3C-SiC in F-43m, cubic, Si-site vanadium, 3C polytype, charge 0, spin 1/2, about D2d symmetry, nucleus: Si with 4 C at 1.89 Å, 4.36 Å from the atom with the most spin, mean of 4 alike by PBEsol on HSE06 geometries (remark: not a gapped ground state in this method) → net spin on the atom (in its Voronoi cell) 0.002 electrons